DFT results

According to r2SCAN+rVV10, wurtzite GaN with In on 8.33% of the cation sites (stress-free, one quasi-random Ga44In4N48 cell, uniform polarization reversal through the layered hexagonal structure) (remark: this method missed its lab check; real films switch at far lower fields) has an intrinsic coercive field from the path's steepest slope (forward) of 39.1 MV/cm and an intrinsic coercive field from the path's steepest slope (backward) of 39.3 MV/cm.
At the r²SCAN level, Ti-doped polar orthorhombic ZrO₂ (Pca2₁) with Ti on 6.25% of cation sites (+1% biaxially strained (111) film, disorder represented by a single Zr₃₀Ti₂O₆₄ SQS, concerted polarization flip, polar and spacer layers exchanging roles) (remark: the same calculation in r2SCAN+rVV10 missed its lab check; real films switch at far lower fields) shows an intrinsic coercive field from the path's steepest slope (forward) of 7.9 MV/cm and an intrinsic coercive field from the path's steepest slope (backward) of 8.0 MV/cm.
According to r²SCAN, wurtzite AlN with charge-compensating vacancies on 4.17% of cation sites and 4.17% of N sites (homogeneous ferroelectric switching via the layered hexagonal (h-BN-like) state, Al₄₆N₄₆ supercell, zero external stress) (remark: the same calculation in r2SCAN+rVV10 missed its lab check; real films switch at far lower fields) has an intrinsic coercive field from the path's steepest slope (forward) of 27.8 MV/cm and an intrinsic coercive field from the path's steepest slope (backward) of 27.4 MV/cm.
According to r²SCAN, ferroelectric orthorhombic (Pca2_1) HfO₂ with 3.12% uncompensated oxygen vacancies (per O site) (stress: 0, cell: Hf₃₂O₆₂, polarization switching: homogeneous, path: via tetragonal) (remark: the same calculation in r2SCAN+rVV10 missed its lab check; real films switch at far lower fields) has an intrinsic coercive field from the path's steepest slope (forward) of 18.7 MV/cm and an intrinsic coercive field from the path's steepest slope (backward) of 18.6 MV/cm.
At the r2SCAN+rVV10 level, polar orthorhombic (Pca21) ZrO₂ with Mg on 3.12% of the cation sites and compensating vacancies on 1.56% of the O sites (+1% biaxially strained (001) film, disorder represented by a single Zr₃₁MgO₆₃ SQS, concerted polarization flip along the tetragonal pathway) (remark: this method missed its lab check; real films switch at far lower fields) shows an intrinsic coercive field from the path's steepest slope (forward) of 8.5 MV/cm and an intrinsic coercive field from the path's steepest slope (backward) of 6.8 MV/cm.
At the LDA level, o-ZrO₂:Ge (Pca2₁, 6.25% of cations) with the dopants filling successive neighbouring cation planes stacked along [010] (stress: 0, cell: Zr₃₀Ge₂O₆₄, polarization switching: homogeneous, path: via tetragonal) (remark: the same calculation in r2SCAN+rVV10 missed its lab check; real films switch at far lower fields) shows an intrinsic coercive field from the path's steepest slope (forward) of 13.5 MV/cm and an intrinsic coercive field from the path's steepest slope (backward) of 13.4 MV/cm.
According to r2SCAN+rVV10, polar orthorhombic (Pca21) ZrO2 with La on 3.12% of the cation sites, Ga on 3.12% of the cation sites and compensating vacancies on 1.56% of the O sites (stress-free, one quasi-random Zr30LaGaO63 cell, uniform polarization reversal through the tetragonal structure) (remark: this method missed its lab check; real films switch at far lower fields) has an intrinsic coercive field from the path's steepest slope (forward) of 8.3 MV/cm and an intrinsic coercive field from the path's steepest slope (backward) of 5.6 MV/cm.
At the GGA-PBEsol level, polar orthorhombic (Pca2_1) HfO₂, Al on 6.25% of cation sites, Sc on 6.25% of cation sites, compensating O vacancies on 3.12% of O sites (stress-free, single Hf₂₈Al₂Sc₂O₆₂ special quasirandom structure, collective polarization reversal through the Pbcm intermediate with oxygen crossing the cation planes) (remark: the same calculation in r2SCAN+rVV10 missed its lab check; real films switch at far lower fields) shows an intrinsic coercive field from the path's steepest slope (forward) of 17.4 MV/cm and an intrinsic coercive field from the path's steepest slope (backward) of 15.8 MV/cm.
At the r2SCAN+rVV10 level, polar orthorhombic (Pca21) ZrO₂ with Gd on 6.25% of the cation sites and compensating vacancies on 1.56% of the O sites (-1% biaxially strained (111) film, disorder represented by a single Zr₃₀Gd₂O₆₃ SQS, concerted polarization flip along the tetragonal pathway) (remark: this method missed its lab check; real films switch at far lower fields) shows an intrinsic coercive field from the path's steepest slope (forward) of 7.9 MV/cm and an intrinsic coercive field from the path's steepest slope (backward) of 4.9 MV/cm.
At the GGA-PBEsol level, C-doped polar orthorhombic HfO₂ (Pca2₁) with C on 3.12% of cation sites (σ = 0, one Hf₃₁CO₆₄ SQS supercell, coherent polarization reversal with polar/spacer layer exchange) (remark: the same calculation in r2SCAN+rVV10 missed its lab check; real films switch at far lower fields) shows an intrinsic coercive field from the path's steepest slope (forward) of 15.4 MV/cm and an intrinsic coercive field from the path's steepest slope (backward) of 9.5 MV/cm.
At the r²SCAN level, polar orthorhombic (Pca2_1) HfO₂, Gd on 6.25% of cation sites, Ti on 3.12% of cation sites, compensating O vacancies on 1.56% of O sites (σ = 0, Hf₂₉Gd₂TiO₆₃ SQS (one configuration), homogeneous P reversal through P4_2/nmc) (remark: the same calculation in r2SCAN+rVV10 missed its lab check; the tetragonal structure is distorted; real films switch at far lower fields) shows an intrinsic coercive field from the path's steepest slope (forward) of 13.2 MV/cm and an intrinsic coercive field from the path's steepest slope (backward) of 16.1 MV/cm.
According to r²SCAN, polar orthorhombic (Pca21) ZrO₂ with Al on 6.25% of the cation sites and compensating vacancies on 1.56% of the O sites (film orientation (111), biaxial strain 0%, one Zr₃₀Al₂O₆₃ SQS, switching path: uniform, via Pbcm, oxygen through the cation planes) (remark: the same calculation in r2SCAN+rVV10 missed its lab check; real films switch at far lower fields) has an intrinsic coercive field from the path's steepest slope (forward) of 16.6 MV/cm and an intrinsic coercive field from the path's steepest slope (backward) of 14.1 MV/cm.